We ran GGA-PBEsol on Ti3Co4Ag (R-3m) (remark: without LO-TO splitting) and found that its highest zone-center phonon is 303 cm⁻¹.